the copper-containing Σ = 5 (001) twist boundary in face-centred cubic Rh (1.38 solute atoms per nm²) was studied in RPBE (remark: the same calculation in r2SCAN missed its lab check), where its segregation energy from its most stable site in bulk Rh (negative if bound) (most stable site) equals -0.20 eV.